DFT results

r2SCAN+rVV10 gives BSe [P-3m1] a volume of 16 Å^3/atom.